Simulation summary

Pt on Mg's site in MgAl2O4 spinel (space group Fd-3m) was studied in DD-RSH-CAM, where its distance from the Pt atom to its nearest neighbour, O (charge 0) equals 2.06 Å, its displacement of the Pt atom from the lattice site (charge 0) equals 0.14 Å, its distance from the Pt atom to its nearest neighbour, O (charge -1) equals 1.99 Å, its displacement of the Pt atom from the lattice site (charge -1) equals 0.51 Å, its distance from the Pt atom to its nearest neighbour, O (charge -2) equals 1.90 Å and its displacement of the Pt atom from the lattice site (charge -2) equals 0.82 Å.